Compound	Space group	Functional	θ_D^el [K]
Hf₃Co₄Ni₂Si₆	Fmmm	PET-OMat-S (machine-learned potential)	442.7
SnSi₃C₂Ge₂	P3m1	revPBE+D3(BJ)	460.4
Ga3As2P	I-4m2	PBE	354.3
InGa₂AlSb₄	Cm	PET-OMat-S (machine-learned potential)	228.0